Simulation summary

MnNiPtZn (I-4m2, tetragonal); DFT-r2SCAN; occupation n_3d per Zn atom 10; occupied Zn 3d band center relative to the Fermi level -7.59 eV
Hf<sub>6</sub>C<sub>2</sub>ON<sub>3</sub> (C2/m, monoclinic); DFT-r2SCAN; occupation n_2p per N atom 4.1; occupied N 2p band center relative to the Fermi level -5.70 eV